First-principles data

## YPd4Zn8 (space group C2/m), Mg substituting for Zn (12-fold site), 1 in 16
r²SCAN results
substitutional energy: 0.0 eV

## rhombohedral Ti2ZnMnO6 (space group R3), cadmium-on-zinc substitution, 1 out of 4
HSE results
remark: doubtful: it includes the strain energy of another functional's geometry
substitutional energy: 0.9 eV

## Mg5ZnIn2 (space group C2/m), Pb substituting for In, 1 in 8
SCAN+rVV10 results
remark: doubtful: it includes the strain energy of another functional's geometry
substitutional energy: 0.2 eV

## hexagonal MoN (space group P6$_{3}$/mmc, hexagonal), Hf$_{\mathrm{Mo}}$ center (site 1 of 2), substitution level 1/36
r²SCAN+SOC results
remark: doubtful
substitutional energy: -2.3 eV

## TiS3 (space group P21/m), Ir substituting for S (site 2 of 3), 1 in 24
r²SCAN+D3(BJ) results
substitutional energy: 2.9 eV

## body-centered cubic Au, As$_{\mathrm{Au}}$ center, substitution level 1/32
LDA results
remark: doubtful: it includes the strain energy of another functional's geometry
substitutional energy: 0.7 eV

## In3Al3P5As (space group P1), Si substituting for In (site 2 of 3), 1 in 6
r²SCAN results
substitutional energy: 1.4 eV

## hexagonal ZrIrSn (space group P-62c, hexagonal), Pt$_{\mathrm{Ir}}$ center (10-fold site), substitution level 1/12
PET-OMat-S (machine-learned potential) results
substitutional energy: -0.5 eV

## monoclinic Ag$_{2}$MnF$_{5}$ (space group C2/c, monoclinic), Hg$_{\mathrm{Ag}}$ center, substitution level 1/8
LDA results
remark: doubtful: it includes the strain energy of another functional's geometry
substitutional energy: 0.0 eV

## Ta2RuSi2 (space group C2/m), Cu substituting for Ru, 1 in 6
PET-OMat-S+D3(BJ) (machine-learned potential) results
substitutional energy: 1.9 eV

## rhombohedral Zn$_{2}$In$_{2}$S$_{5}$ (space group R3m, rhombohedral), Ga$_{\mathrm{Zn}}$ center (site 1 of 2), substitution level 1/8
PET-OMat-S+D3(BJ) (machine-learned potential) results
substitutional energy: 1.0 eV

## triclinic Cd$_{3}$Ga$_{2}$HfO$_{8}$ (space group P1, triclinic), Cu$_{\mathrm{Cd}}$ center (site 3 of 3), substitution level 1/6
SevenNet-l3i5+D3(BJ) (machine-learned potential) results
substitutional energy: 1.4 eV